{"compound": "reaction MoO(acac)2(OH)* → MoO2(acac)2* + H* on Mo(321)", "system": "acac: acetylacetonate", "method": "harmonic transition-state theory on rev-vdW-DF2", "remark": "this method missed its lab check on barriers; a lower minimum than the products' lies just after the saddle", "log10 of the backward rate constant in s⁻¹ (300 °C, per site at unit coverages)": 7.5}